Calculated properties

Ca2ZnBN3 (I4/mmm)
functional: PBE
remark: doubtful: the cell and its end members may not have kept one structure
enthalpy of mixing ΔH$_{mix}$ from the P4/mmm end members Ca$_3$BN$_3$ and Zn$_3$BN$_3$: 17.00 meV atom⁻¹